Computed values

## t-Hf₀.₅Zr₀.₅O₂:Er (P42/nmc) with 18.8% Er on the cation sublattice and 4.69% charge-compensating V_O on the O sublattice, zero pressure, one Hf₁₃Zr₁₃Er₆O₆₁ SQS
r²SCAN+rVV10 results
remark: not checked against measurements; the tetragonal cell is distorted, and is tetragonal only on average; nearer to cubic than to tetragonal
short lattice constant of the pseudocubic cell: 5.120 angstrom
second-longest pseudocubic lattice parameter: 5.130 angstrom
longest cell edge in the pseudocubic setting: 5.131 angstrom

## loss of one I atom from adsorbed SiI₂CH₃ to the surface, forming SiICH₃* and I*, on Si-terminated TiSi₂ (C54) (111)
RPBE//rev-vdW-DF2 results
activation barrier relative to the adsorbed reactant: 0.06 eV

## gaseous HfCl(NMe2), name: chloro(dimethylamido)hafnium
ωB97M-V//ωB97X-D3(BJ) results
remark: the spin-orbit correction may lower a closed shell slightly too much
ground state multiplicity M: 1

## neutral Ca atom interacting with a neutral Os atom in vacuum, lowest electronic state found, classical scattering, repulsive part of the potential, vs. center-of-mass energy
scalar-relativistic LDA results
remark: not checked against measurements
momentum-transport cross section for collisions at 100 eV: 4.01 Å²
momentum-transport cross section for collisions at 300 eV: 2.61 Å²
momentum-transport cross section for collisions at 1000 eV: 1.48 Å²
momentum-transport cross section for collisions at 3000 eV: 0.779 Å²

## Al(C2H5)2Br adsorbed on Al/Sc-terminated Al3Sc(111)
detailed balance with unit sticking on r²SCAN+rVV10//rev-vdW-DF2 results
remark: the same calculation in rev-vdW-DF2 missed its lab check on binding energies; some starts fell apart, so it may be short-lived
lg(k_des/s⁻¹) at T = 200 °C: -1.1
lg(k_des/s⁻¹) at T = 300 °C: 2.1
lg(k_des/s⁻¹) at T = 400 °C: 4.3

## amorphous Al₂O₃ surface with an OH density of 7.2 nm⁻², reaction W(CO)6 → W(CO)5* + CO, simulation cell cross-section 1.11 nm²
ωB97M-V//r²SCAN+rVV10 results
remark: not checked against measurements; one patch of a glass that a learned potential made; other bonds change too; the slab has a lower form
energy change of reaction from isolated reactants to adsorbed products: -0.20 eV
overall reaction energy, separated reactants to separated products: 0.02 eV
product desorption energy: 0.21 eV

## 4H-SiC, magnesium-hydrogen pair (Mg_Si–Hᵢ), 4H polytype, charge +1, spin 1, on the quasi-cubic site of Si, about Cs symmetry, nucleus: Mg with 4 C at 2.10 to 2.16 Å, part of the defect, 2.13 Å from the atom with the most spin
DD-PBE0 on HSE06 geometries results
²⁵Mg nuclear quadrupole coupling constant: -3.16 MHz
atomic spin population (Voronoi partitioning): 0.088 electrons

## Ge, vacancy-hydrogen pair (V_Ge–Hᵢ), net spin moment: 1 μB for charge -2, 0 μB for charge -3
r²SCAN results
remark: less sure for a partly filled level; one charge would lose its carrier to a band; depends on the cell's size; such barriers missed their lab check, and real ones can be far lower
classical barrier for electron capture at charge state -2 (configuration-coordinate diagram): 0.05 eV
Marcus barrier for electron capture in charge state -2: 0.05 eV

## ZrB₂ (P6/mmm, No. 191), cobalt diffusion via vacancies, replacing zirconium, with a zirconium-site vacancy as its partner
r²SCAN results
net atomic charge of Co from Bader analysis, lowest-energy state: 0.68 e
magnetic moment of Co in the lowest-energy state: 2.16 μB
ground-state relaxation volume: -8.7 Å3
shortest Co-B distance in the lowest-energy state: 2.42 angstrom
shortest Co-Zr distance in the lowest-energy state: 3.14 angstrom

## ligand-dissociation step W(cyclo[CCHCHCHCH])* ⟶ W* + cyclo[CCHCHCHCH]* at the W(110) surface
RPBE//rev-vdW-DF2 results
remark: this method puts whole depositions too far uphill
reaction energy relative to isolated adsorbed species, without coadsorbate interactions: -0.01 eV

## homogeneous gas reaction in which PtCl₂(CO) oxidatively adds SiH₂Cl₂ to afford PtH(SiHCl₂)Cl₂(CO)
CCSD(T)//ωB97X-D3(BJ) results
remark: the same calculation in ωB97M-V missed its lab check on transition metals' reaction enthalpies; a species has a lower, rearranged form
reaction enthalpy ΔHr (298 K): -133.1 kJ mol⁻¹

## amorphous Ga-Zn-O with Ga:Zn = 1:5, Zn atom (bonded to 4 O at 1.91 to 2.02 Å) (the 3rd highest in coupling of 3 such), pristine, quenched model 1
LAK on r²SCAN geometries results
remark: such values missed their lab check; a learned potential made the glass
zinc-67 quadrupolar coupling C_Q: -20.0 MHz

## bare (110)-oriented surface of rutile-structured SnO₂, surface O atom (bonded to 2 Sn, and to Mo of the adsorbate; 0.1 Å below the adsorbate-free surface's top heavy atom) beside the adsorbed product of the step MoO2Cl2 → MoO2Cl* + Cl*, 0.78 nm⁻² coverage
r²SCAN ΔSCF on r²SCAN+rVV10 geometries results
remark: its lab check passed, but had no case like this; the product may have lower forms
BE(O 1s) relative to E_vac of the surface prior to adsorption (single-line experimental calibration): 537.24 eV
O 1s BE shift from the substrate signal: 0.30 eV
initial-state term of ΔEB(O 1s) relative to the substrate line: 0.44 eV
final-state contribution to the O 1s core-level shift relative to the substrate peak: -0.14 eV

## the Σ3 (77-5)/(-1 -1 11)[1-10] asymmetric tilt grain boundary in fcc Ag
r²SCAN results
remark: may depend on the cell's size
minimum Ag-Ag distance: 2.75 angstrom

## the gas-phase ion-pair formation e⁻ + AlMe(SMe) → AlMe⁺ + SMe⁻ + e⁻
PBE0-D3(BJ)//ωB97X-D3(BJ) results
remark: not checked against measurements
thermochemical threshold Eth(0 K): 8.39 eV

## amorphous W50Si20N30, without spin, neighbours within 0.45 Å of the summed covalent radii
r²SCAN results
remark: a learned potential made the glass
mean W-Si coordination number (Si around central W): 2.56
N_W-W (mean coordination number): 8.21